Sc₂Zr₃TiNb₂C₈ (space group C2/m) by DFT-PBEsol => volume 12 Å³ per atom
Mg₂ScPd₂ (space group P3̄m1) by PET-OMAD-S (machine-learned potential) => volume 19 Å³ per atom